Calculated properties

| formula | symmetry | theory | result |
|---|---|---|---|
| bismuth nitride | R3m | r²SCAN | energy of formation 0.72 eV per atom |
| AuRb2H | Fm-3m | r²SCAN | calculated least direct gap 2.09 eV |
| magnesium ditelluride | Pnnm | HSEsol | net moment 0.00 μB per atom |
| AlCaON | P3m1 | DD-r²SCANH | excess of the least direct gap over the band gap by DD-r2SCANH 0.30 eV |